Calculations on amorphous Sc2O3 with HSE06 on r²SCAN+rVV10 cells (remark: a learned potential made the glass) yield a computed electronic gap with band tails included of 5.58 eV.
With TASK, we obtain for amorphous gallium-zinc oxide with a cation ratio of Ga:Zn = 1:5 (remark: a learned potential made the glass; this method's gaps are too narrow, to judge by measurements; larger cells give narrower gaps) a computed Eg (incl. band tails) of 2.33 eV.
Calculations on amorphous ZrO2 with DD-PBE0 on r²SCAN+rVV10 cells (remark: a learned potential made the glass) yield a computed electronic gap with band tails included of 5.66 eV.
With DD-PBE0, we obtain for amorphous In-Ga-Zn-O (In:Ga:Zn = 4:2:3) (remark: a learned potential made the glass; larger cells give narrower gaps) a computed Eg (incl. band tails) of 3.07 eV.
With DFT-HSE06, we obtain for amorphous In-Al-Zn oxide (In:Al:Zn = 3:1:2) (remark: a learned potential made the glass; not checked against measurements; this method's gaps are too narrow, to judge by measurements on In-Ga-Zn oxides; larger cells give narrower gaps) a computed Eg (incl. band tails) of 2.45 eV.
With HSE06 on r²SCAN+rVV10 cells, we obtain for amorphous Zr2Al2O7 (remark: a learned potential made the glass) a computed electronic gap with band tails included of 5.40 eV.
Calculations on amorphous TeO2 with DD-PBE0 on r²SCAN+rVV10 cells (remark: a learned potential made the glass) yield a computed electronic gap with band tails included of 4.42 eV.
Calculations on amorphous InGaZnO4 (cooled at 3 K/ps) with G₀W₀@r²SCAN (remark: a learned potential made the glass; larger cells give narrower gaps) yield a computed Eg (incl. band tails) of 3.06 eV.
Calculations on amorphous HfSiO4 with DD-PBE0 on r²SCAN+rVV10 cells (remark: a learned potential made the glass) yield a computed electronic gap with band tails included of 7.52 eV.
With DD-PBE0, we obtain for amorphous In-Ga-Zn-O (In:Ga:Zn = 3:1:2) (remark: a learned potential made the glass; larger cells give narrower gaps) a computed Eg (incl. band tails) of 2.98 eV.
Calculations on amorphous indium-tin oxide with a cation ratio of In:Sn = 5:1 with DFT-HSE06 (remark: a learned potential made the glass; not checked against measurements; this method's gaps are too narrow, to judge by measurements on In-Ga-Zn oxides; larger cells give narrower gaps) yield a computed Eg (incl. band tails) of 1.90 eV.
With DD-PBE0, we obtain for amorphous indium-zinc oxide with a cation ratio of In:Zn = 1:5 (remark: a learned potential made the glass; larger cells give narrower gaps) a computed Eg (incl. band tails) of 2.76 eV.
With DD-PBE0, we obtain for amorphous indium-tungsten oxide with a cation ratio of In:W = 14:1 (remark: a learned potential made the glass; not checked against measurements; larger cells give narrower gaps) a computed Eg (incl. band tails) of 2.80 eV.
With DD-PBE0 on r²SCAN+rVV10 cells, we obtain for hydrogenated amorphous silicon, with 10% H (remark: a learned potential made the glass) a computed electronic gap with band tails included of 1.51 eV.
Calculations on amorphous In-Ga-Sn-O (In:Ga:Sn = 1:1:1) with DFT-HSE06 (remark: a learned potential made the glass; not checked against measurements; this method's gaps are too narrow, to judge by measurements on In-Ga-Zn oxides; larger cells give narrower gaps) yield a computed Eg (incl. band tails) of 2.48 eV.